tetragonal Ca-Pt-Al compound CaPtAl<sub>6</sub> (P4/mmm, no. 123); r2SCAN; compression modulus 85 GPa